First-principles data

PET-OMat-S (machine-learned potential) gives tetragonal Fe2La2O3S2 in I4/mmm, No. 139 a lowest optical phonon at the zone centre (negative if imaginary) of 59.68 cm⁻¹.
GGA-PBEsol predicts that tetragonal AuInO4Ra2 in P4/mmm, No. 123 has a lowest optical phonon at the zone centre (negative if imaginary) of 57.10 cm⁻¹.
GGA-PBEsol predicts that scheelite-type lutetium vanadate in I41/a, No. 88 has a lowest optical phonon at the zone centre (negative if imaginary) of 111.2 cm⁻¹, a mean lattice thermal conductivity at 300 K of 5.522 W/(m K), a lattice thermal conductivity across the c axis at 300 K of 5.852 W/(m K), a lattice thermal conductivity along the c axis at 300 K of 4.862 W/(m K) and a mean lattice thermal conductivity at 300 K with a single isotope of each element of 5.524 W/(m K). Experimentally, LuVO4 (I41/amd) has a thermal conductivity of 8 W/(m K) (single crystal, along c, undoped, approximate literature average). Experimentally, LuVO4 (zircon type, I41/amd) has a thermal conductivity of 9.77 W/(m K) (along c).
PET-MAD-S 1.6 (machine-learned potential) predicts that tetragonal As2In4PSb in I-4, No. 82 (+1% equibiaxial strain in (001)) has a lowest optical phonon at the zone centre (negative if imaginary) of 53.81 cm⁻¹.